Computed values

elementary step Al(CH$_{3}$CH(CH$_{2}$)CH$_{3}$)Cl* → CH$_{3}$CH(CH$_{2}$)CH$_{3}$* + AlCl* over IrAl(110) (Al/Ir-terminated) / harmonic transition-state theory on optB88-vdW//rev-vdW-DF2 (remark: the same calculation in rev-vdW-DF2 missed its lab check on barriers) / log10 of the forward rate constant in s⁻¹ (200 °C) 6.0 / log10 of the forward rate constant in s⁻¹ (300 °C) 7.0 / log10 of the forward rate constant in s⁻¹ (400 °C) 7.8 / log10 of the backward rate constant in s⁻¹ (300 °C, per site at unit coverages) 6.2
α-AlF$_{3}$(01$\bar{1}$2) with one extra AlF$_{3}$ formula unit, ligand transfer F* + SiCl4 → Cl* + SiFCl3, which hands Cl to the added Al atom (originally bonded to 5 F; already with 2 Cl in place of as many F), 1.92 nm² surface cell / r2SCAN+rVV10 (remark: not checked against measurements; other bonds change too) / reaction energy (from the separated reactants to the adsorbed products, before desorption) -0.74 eV
a-InGaZnO (In:Ga:Zn = 1:3:6), O atom (bonded to 2 Ga and 1 Zn at 1.82 to 2.04 Å) (the higher in coupling of 2 such), undefected host, quenched structure no. 1 / r²SCAN (remark: such values missed their lab check; a learned potential made the glass) / quadrupole coupling C_Q of ¹⁷O 5.52 MHz / field-gradient asymmetry η 0.33
gas-phase reaction CH3CH2CHCH2 → CH3CHCHCH2 + H / r2SCAN-D4//PBE0-D3(BJ) (remark: not checked against measurements) / reaction enthalpy at 298 K 321.2 kJ/mol
amorphous InGaZnO4 (cooled at 270 K/ps), O atom (bonded to 1 In and 2 Ga; to 2 In and 2 Ga without the defect; 3.79 Å from the defect) at interstitial H (charge -1; as a hydroxyl; nearest metals Ga at 2.2 Å, In at 2.6 Å, In at 2.6 Å, Zn at 2.9 Å and In at 3.4 Å) / r²SCAN (remark: such values missed their lab check; a learned potential made the glass; it may ionize in a larger cell; metals trap two of the electrons, and in HSE06 such forms are almost never as stable as charge +1) / quadrupole coupling C_Q of ¹⁷O 4.75 MHz / field-gradient asymmetry η 0.88
a-InGaZnO (In:Ga:Zn = 3:1:1), O atom (neighbours In at 2.05 Å (which has 5 O), In at 2.11 Å (4 O), In at 2.13 Å (5 O); 3.69 Å from the defect) at an O vacancy holding one H (charge 0; as H on metal; the missing O was bonded to 3 In; nearest metals In at 1.9 Å, In at 2.1 Å, In at 2.5 Å, Zn at 2.6 Å and In at 3.6 Å) / HSE06 on r2SCAN geometries (remark: not checked against measurements; a learned potential made the glass; this form is never the stable one in HSE06) / isotropic ¹⁷O hyperfine coupling -24.5 MHz / principal ¹⁷O hyperfine value (smallest in size) -15.4 MHz / principal ¹⁷O hyperfine value (middle in size) -15.7 MHz / principal ¹⁷O hyperfine value (largest in size) -42.5 MHz
monoclinic ZrO$_{2}$($\bar{1}$11), hydroxylated (4.5 bridging OH per nm²), reaction [C4H11O3P]* + Ru(tmm)(CO)3 → [C4H11O3P]Ru(tmm)(CO)2* + CO (Ru(tmm)(CO)3 = tricarbonyl(trimethylenemethane)ruthenium) at a full inhibitor layer of butylphosphonic acid (bound by BuPO3H2 + OH* → PC4H10O3* + H2O; 4.5 per nm²), at a gas pressure of 10 Pa, in a 1.33 nm² simulation cell / transition-state theory on r2SCAN+rVV10 (remark: not checked against measurements; an unconfirmed saddle; the reference layer relaxed to a lower form; with estimated vibrations) / Arrhenius activation energy of the reaction from the adsorbed state (250 °C) 2.07 eV / log10 of the prefactor of the reaction from the adsorbed state in s⁻¹ (250 °C) 13.2 / log10 of the rate constant of the reaction from the adsorbed state in s⁻¹ (250 °C) -6.8 / log10 of the reverse rate constant in s⁻¹ (250 °C) 9.7 / log10 of the reaction probability per collision (250 °C) -21.5
the gas-phase ion-pair formation e⁻ + CoHF → CoF⁺ + H⁻ + e⁻ / r2SCAN-D4//ωB97X-D3(BJ) (remark: not checked against measurements) / thermochemical threshold energy at 0 K 10.97 eV
fluorinated silicate glass (SiOF) containing 7 at.% F (Si$_{36}$F$_{8}$O$_{68}$ cell), reaction Si-O + H2O → Si-OH + H-O of one molecule with one Si-O bond, in the activated complex for reaction at Si in 4-fold O coordination, cleaving a typical 1.62 Å bond to O that links 2 Si at an angle of 150° / r2SCAN+rVV10 (remark: the glass is a bond-switching model) / Bader charge of the attacked Si 3.27 e / Bader charge of the leaving O -1.53 e / Bader charge of the molecule's O -1.40 e / Bader charge of the transferred H 0.66 e
cleavage of hydrogen from surface-bound HCO, with CO and H both staying adsorbed, on Al$_{3}$Ti(110) terminated by aluminum / RPBE//rev-vdW-DF2 / activation barrier from the adsorbed reactant 0.42 eV
an isolated pair of neutral Cd and In atoms, lowest electronic state found, classical scattering by the repulsive part of the potential, by centre-of-mass energy / scalar-relativistic ωB97M-V (remark: not checked against measurements) / momentum-transfer cross section (at 100 eV) 5.46 Å² / momentum-transfer cross section (at 300 eV) 3.54 Å² / momentum-transfer cross section (at 1000 eV) 1.97 Å² / momentum-transfer cross section (at 3000 eV) 1.08 Å²
the aqueous equilibrium [Ti(H3SiO4)(OH)3(H2O)2] ⇌ [TiO(H3SiO4)(OH)2]⁻ + 2 H2O + H⁺, ligand, in any protonation state: silicate / PBE0-D3(BJ)/SMD//B3LYP-D4 with 12 explicit outer waters (remark: the same calculation in ωB97M-V/SMD missed its lab check; the method's mean absolute error on like measurements is 2.2 log units) / pKa at 25 °C 1.3
ML NbOI$_{2}$ (NbOI$_{2}$ structure), in a form that is antipolar, with alternate rows of cells reversed, on the polar form's lattice / r2SCAN+rVV10 (remark: not checked against measurements) / energy relative to the polar form 0.1 meV per 8-atom cell
Sn-doped tetragonal ZrO$_{2}$ (P42/nmc) with 3.12% of the cation sites substituted, zero stress, one Zr$_{31}$SnO$_{64}$ special quasirandom structure (SQS) / r2SCAN+rVV10 (remark: not checked against measurements) / mean optical permittivity 5.09
Ba$_{3}$Zr$_{2}$O$_{7}$ member of the Ruddlesden-Popper homologous series, stress-free, space group Cmcm, the ideal Ruddlesden-Popper cell's axes a ≤ b / LDA (remark: not checked against measurements; functionals give different space groups) / mean bond angle at the anions that join octahedra 174.4 degrees / largest deviation of a cell angle from 90° 0.2 degrees
gaseous Cu(iPr-amd), 10 Pa in 100 Pa of N2, iPr-amd: N,N'-diisopropylacetamidinate / ωB97M-V//PBE0-D3(BJ) (remark: not checked against measurements) / log10 of the equilibrium fraction of formula units that are monomers (100 °C) -19.5 / log10 of the equilibrium fraction of formula units that are monomers (200 °C) -13.6 / log10 of the equilibrium fraction of formula units that are monomers (300 °C) -9.8 / log10 of the equilibrium fraction of formula units that are monomers (400 °C) -7.2